First-principles data

ordered ZnS0.5Te0.5 (P3m1), 0.5 GPa; DFT (PBEsol) (remark: doubtful); c-axis κ_lat at 300 K: 7.659 W/(m K)
Ga2AlAs3 (I-4m2), +1.5% uniaxial strain along [100]; DFT (PBEsol) (remark: doubtful); c-axis κ_lat at 300 K: 21.23 W/(m K)